DFT results

r2SCAN+rVV10 gives Pna21 MgSiN2(100) on P42/mnm SnO2(100) an interfacial work of separation of 2.63 J m-2, a minimum distance across the interface d_min of 1.68 Å and an interface dipole of -1.84 eV.